Simulation summary

formula & symmetry & case & functional & remark & result \\
\hline
monoclinic In$_2$GaP$_2$As & Cm & (0 1 0) facet, 10.2 Å film & hybrid DFT (HSE06) & - & theoretical smallest valence-to-conduction band gap at the same k-point 1.796 eV \\
orthorhombic BaLaCuS$_2$Se & Cmcm & neutral antisite Cu on the S sublattice, 36-atom cell & DFT-PBEsol & - & theoretical widest DOS gap near the Fermi level E$_F$ 1.251 eV; theoretical highest occupied to lowest unoccupied eigenvalue gap 0.000 eV \\
tetragonal Ta$_5$Rh$_4$Pd & P4/mmm & (1 0 1) facet, 5.6 Å film & DFT-PBEsol & doubtful & density of states within about 0.2 eV of the Fermi energy 1.061 states/eV per atom \\
shandite (Ni$_3$Pb$_2$S$_2$) & - & Mg substituting for Ni, 1 in 12 & AM05 & doubtful & ΔE$_{sub}$ 0.12 eV \\